Computed values

With r²SCAN+rVV10, we obtain for a short-circuited ZrN(111)/HfO2(001)/ZrN(111) capacitor with a polar Pca2_1 film and N-terminated electrodes (film of 8 cation layers, rocksalt ZrN strained to the film lattice, monodomain with sharp interfaces, P relative to cubic fluorite, layers numbered from one interface to the other in the direction of P) (remark: not checked against measurements; the electrode is strained by up to 6.9%; an electrode reconstructed) an average cation Bader charge in cation layer 1 of 2.62 e, an average cation Bader charge in cation layer 2 of 2.65 e, an average cation Bader charge in cation layer 3 of 2.66 e, an average cation Bader charge in cation layer 4 of 2.66 e, an average cation Bader charge in cation layer 5 of 2.66 e and an average cation Bader charge in cation layer 6 of 2.66 e.